Calculated properties

O3 on hydroxylated monoclinic HfO2(-111) with 2.3 terminal and 2.3 bridging OH per nm² (not dissociated, surface concentration 0.76E14 cm-2) was studied in r2SCAN+rVV10, where its d_min(O_ads-Hf_surf) equals 2.32 Å and its maximum change in O–O bond length upon adsorption equals 0.057 Å.